Within HSEsol, PdTeCl (Pnma) is found to have a magnetic moment of 0.00 μB per atom.
CoNi3Si2 (P-3m1) was studied in r²SCAN, where its magnetic moment equals 0.00 μB per atom.